Calculated properties

| crystal | system | method | remark | result |
|---|---|---|---|---|
| the gas-phase reaction HfEt(OMe)3 → Hf(OMe)3 + Et | - | a collision-limit estimate on r2SCAN-D4//PBE0-D3(BJ) | not checked against measurements | maximum possible log10 k∞ at 200 °C, k∞ in s⁻¹ -9.9; maximum possible log10 k∞ at 300 °C, k∞ in s⁻¹ -4.7; maximum possible log10 k∞ at 400 °C, k∞ in s⁻¹ -1.0 |
| zero-bias MIM junction of FE Hf0.5Zr0.5O2(001) (Pca2_1) with Mo(110) on both sides | 8 cation planes thick, ordered alloy, bcc Mo strained to fit the film, abrupt single-domain model, polarization counted from cubic fluorite, with Zn in place of all the outermost cations and 1 O removed for each outermost cation at its top interface, polarized toward the top interface | HSE06 band edges on the r2SCAN+rVV10 line-up | this method missed its lab check; the film became distorted at an interface | electron Schottky barrier height with polarization pointing away from the interface 2.06 eV; n-type SBH (polarization into the interface) 2.10 eV; p-type SBH (polarization away from the interface) 3.67 eV; EF − EV at the interface that the polarisation points towards 3.62 eV |
| α-cristobalite SiO2(101) surface with a coverage of 4.9 F/nm² | etch step (*O)2SiF2 + Cl2(g) → (*O)SiClF2 + *OCl (Cl2 breaking the Si-O back bond; once the site has reacted with 1 HF), computational cell spanning 1.63 nm² in the surface plane | r2SCAN+rVV10 | this method missed its lab check on barriers; a higher saddle may lie on the way; a lower path may exist | activation barrier relative to the adsorbed reactants 2.69 eV; transition state energy ETS referenced to the free reactants 2.41 eV; reverse barrier 1.42 eV; overall reaction barrier, taken as the greatest climb from any state to one after it 2.69 eV |
| amorphous In-Ga oxide (In:Ga = 3:1) | In atom (bonded to 6 O; 3.07 Å from the defect) at an O vacancy holding two H (charge +2; as one H on metal and a hydroxyl; the missing O was bonded to 3 In and 1 Ga; nearest metals In at 2.1 Å, Ga at 2.2 Å, In at 2.2 Å, In at 2.5 Å and In at 3.4 Å) | r2SCAN | not checked against measurements; a learned potential made the glass; without the cell's charged background, about 0.2 eV higher per unit of positive charge; with the core hole its sign may differ | In 1s binding energy shift without final-state effects, relative to the In average in the defect-free film 0.07 eV; In 1s BE shift (initial state only, same atom, defective minus pristine) 0.03 eV |
| protonolysis reaction TaI5(g) + PH3(g) → Ta(PH2)I4(g) + HI(g) | - | CCSD(T)//ωB97X-D3(BJ) | the same calculation in ωB97M-V missed its lab check on activation energies; the saddle lies below the separated products; its basis overbinds saddles with such heavy atoms, so the barrier is probably too low | activation enthalpy at 298 K relative to the separated reactants on the singlet surface 63.3 kJ mol⁻¹ |
| the reaction NiCp(NO)* → Ni(Cp)* + NO* on Si-terminated NiSi2(111) precovered with 7.8 H per nm² | 1.15 nm² cell | rev-vdW-DF2 | this method missed its lab check on clean surfaces' barriers; the layer rearranges into a higher form than its reference, and a lower one may exist | activation energy from the adsorbed reactant 0.59 eV; TS energy vs. gas-phase reactant 0.05 eV |
| bare (110)-oriented Mo | gain peak (mostly the wag of CH2 bonded to C and two Mo) in the infrared difference spectrum (after less before, reacting groups only, field normal to the surface, 20 cm-1 line width) of the step Et* → CH2=CH2* + H* (earlier: Et is adsorbed alone), cell covering 1.1 square nanometres | r2SCAN+rVV10 | not checked against measurements; the product may have lower forms | infrared intensity per cell of a single line as high as the gain peak 3.4 km/mol |
| amorphous Ga2O3 | H atom (neighbours Ga at 1.54 Å (which has 3 O); nearest O at 2.45 and 2.63 Å) at an O vacancy holding one H (charge -1; as H on metal; the missing O was bonded to 3 Ga; nearest metals Ga at 1.7 Å, Ga at 1.9 Å, Ga at 2.1 Å, Ga at 3.1 Å and Ga at 3.3 Å) | LAK on r2SCAN geometries | such values missed their lab check, which had only other elements; a learned potential made the glass; metals trap two of the electrons; includes a lasting rearrangement of the glass | electric quadrupole coupling constant C_Q of the ²H nucleus 0.085 MHz; EFG asymmetry parameter η 0.11 |